## 4H-CSi, iron dopant on a silicon site (Fe(Si)), 4H, Si(h) site, neutral defects at 1×10²⁰ cm⁻³, directionally averaged
r²SCAN + T-matrix and Boltzmann transport results
remark: this method missed its lab check
lattice thermal conductivity at 200 K: 460 W/(m K)
lattice thermal conductivity at 400 K: 174 W/(m K)
lattice thermal conductivity at 600 K: 112 W/(m K)